First-principles data

Task: estimate the PBEsol result for Au2ZnGe [Fm-3m].
Answer: density of states within about 0.2 eV of the Fermi level 0.457 states/eV per atom, mean Fermi velocity 8.752 10⁵ m/s, Drude plasma energy (mean over directions) 8.078 eV and resistivity times mean free path, ρλ (mean over directions) 7.486 10⁻¹⁶ Ω m²

Task: estimate the r²SCAN+rVV10 result for L12 CrPd3 [Pm-3m] (under +6.75% shear between [110] and [001]) (remark: not the ground state).
Answer: density of states within about 0.2 eV of the Fermi level 1.287 states/eV per atom, mean Fermi velocity 2.794 10⁵ m/s, spin polarisation near the Fermi level 48.41 %, largest spin moment on one atom 3.385 μB, energy relative to the unstrained cell 18.84 meV/atom and shear stress 6.241 GPa

Q: What does HSE06 give for Ta2Nb2CN [Pm]?
A: The density of states within about 0.2 eV of the Fermi level is 0.327 states/eV per atom.

Q: What does PBEsol give for Ga2PN [P3m1]?
A: The density of states within about 0.2 eV of the Fermi level is 0.088 states/eV per atom.

Task: estimate the PBEsol result for Zn2SnGeBi4 [I-4].
Answer: density of states within about 0.2 eV of the Fermi level 0.122 states/eV per atom

Task: estimate the r²SCAN+rVV10 result for Rh7Al [Fm-3m].
Answer: density of states within about 0.2 eV of the Fermi level 0.930 states/eV per atom

Task: estimate the MS-B86bl result for TiCuZnGa [Pmmm].
Answer: density of states within about 0.2 eV of the Fermi level 0.671 states/eV per atom and mean Fermi velocity 3.860 10⁵ m/s

Task: estimate the BEEF-vdW result for Cu2PdZn4 [I4/mmm].
Answer: density of states within about 0.2 eV of the Fermi level 0.263 states/eV per atom